First-principles data

We ran HISS on self-trapped holes (a peroxide at charge +2) in amorphous In-Zn oxide (In:Zn = 2:1) (remark: a learned potential made the glass; not checked against measurements, and a related check on crystals missed) and found that its site-to-site standard deviation of the +2/0 thermodynamic transition level (sites at the valence band edge) is 0.12 eV and its standard deviation over sites at the valence band maximum of the transition level ε(+2/0) relative to the VBM is 0.11 eV.
We ran HSE on a peroxy linkage formed by self-trapped holes (charge state +2) in an amorphous oxide of In and Ga in the atomic ratio 3:1 (remark: a learned potential made the glass; not checked against measurements, and a related check on crystals missed) and found that its site-to-site standard deviation of the +2/0 thermodynamic transition level (sites at the valence band edge) is 0.13 eV and its standard deviation over sites at the valence band maximum of the transition level ε(+2/0) relative to the VBM is 0.10 eV.
When a peroxide O-O bond arising from self-trapping of holes (net charge +2) in amorphous In-Ga-Zn-O with [In]:[Ga]:[Zn] = 10:1:1 is calculated with r²SCAN (remark: a learned potential made the glass; not checked against measurements, and a related check on crystals missed), the site-to-site standard deviation of the +2/0 thermodynamic transition level (sites at the valence band edge) is 0.14 eV and the standard deviation over sites at the valence band maximum of the transition level ε(+2/0) relative to the VBM is 0.12 eV.
We ran HISS on a peroxide O-O bond arising from self-trapping of holes (net charge +2) in amorphous In-Ga-Zn-O with [In]:[Ga]:[Zn] = 4:1:1 (remark: a learned potential made the glass; not checked against measurements, and a related check on crystals missed) and found that its site-to-site standard deviation of the +2/0 thermodynamic transition level (sites at the valence band edge) is 0.12 eV and its standard deviation over sites at the valence band maximum of the transition level ε(+2/0) relative to the VBM is 0.14 eV.